Formula	System	Functional	Remark	avg. phonon-defect relaxation rate 1/τ_def (f = 1 THz) [ns⁻¹]	avg. phonon-defect relaxation rate 1/τ_def (f = 1.5 THz) [ns⁻¹]	avg. phonon-defect relaxation rate 1/τ_def (f = 2 THz) [ns⁻¹]	avg. phonon-defect relaxation rate 1/τ_def (f = 3 THz) [ns⁻¹]	avg. phonon-defect relaxation rate 1/τ_def (f = 4 THz) [ns⁻¹]	avg. phonon-defect relaxation rate 1/τ_def (f = 6 THz) [ns⁻¹]
Si	Rh at a substitutional site (Rh(Si)), neutral, 1 unpaired electron, 1e20 defects/cm³	PBEsol (partly with r2SCAN force constants) + T-matrix and Boltzmann transport	the same calculation in r2SCAN missed its lab check; leaves out scattering by the defect's spin or reorientation; rough, as its electronic state depends on the k-points	3.2	83	300	160	100	100